Simulation summary

We ran PBEsol on CoPdSi2 (space group Pmc2_1) (at the lattice parameters of PtPdSi2) and found that its density of states within about 0.2 eV of the Fermi energy is 0.340 states/eV per atom.

When Ti2FePd9 (space group P4/mmm) ([001], [100] shear strain component = +4.5%) is calculated with CHGNet 0.3.0 (machine-learned potential), the strain-induced change in total energy is 4.559 meV per atom and the shear component of the stress tensor is 2.219 GPa.

We ran r²SCAN on Ba2SrSn2O7 (space group I4/mmm) (pressure: 15 GPa) (remark: doubtful) and found that its directionally averaged hole effective mass (harmonic mean) is 2.169 mₑ.

We ran r²SCAN on Co2Ni12CuAg (space group Cmmm) and found that its formation energy is 0.09 eV/atom.

We ran PET-OMat-S (machine-learned potential) on NiAuPd3In (space group P-6m2) and found that its elastic stiffness coefficient c44 is 10.52 GPa and its νH is 0.403.

We ran PBEsol+D3(BJ) on Sr2TeI2 (space group R-3m) and found that its volume is 38.3 Å³/atom.

We ran r²SCAN-L on ordered Ge0.75Sn0.25Se0.25Te0.75 (space group R3m) (remark: doubtful: it includes the strain energy of another functional's geometry) and found that its formation energy is -0.15 eV/atom.

When Fe2Pt3Pd7 (space group C2/m) is calculated with r²SCAN+rVV10, the volume is 14.5 Å³/atom.

We ran MS2 on ScIr2Cd (space group Fm-3m) and found that its density of states within about 0.2 eV of the Fermi energy is 0.510 states/eV per atom and its average electron speed at the Fermi level is 6.140 10⁵ m/s.

When Sn2ZrS4Te2 (space group P-3m1) (uniaxial strain ∥ [11-20]: -2.25%) is calculated with r²SCAN+rVV10, the density of states within about 0.2 eV of the Fermi energy is 0.267 states/eV per atom, the strain-induced change in total energy is 3.340 meV per atom and the uniaxial stress σ (positive in tension) is -1.998 GPa.

We ran LDA on NiCo6Ge (space group P-6m2) and found that its lowest ω_opt(Γ) (< 0 if imaginary) is 122.5 1/cm.

When carbon dioxide-III (uniaxial strain ∥ [100]: +2.4%) is calculated with HSE06+D3, the lattice constant a is 5.716 Å, the lattice parameter c is 6.544 Å, the D_calc is 1.581 g/cm³, the nearest-neighbor distance averaged over all atoms is 1.162 Å, the minimum first-shell distance around C is 1.162 Å and the distance from carbon to the furthest atom in its first coordination sphere is 1.162 Å. In the lab, unstrained CO2 (dry ice, Pa-3) shows a density of 1.56 g/cm³.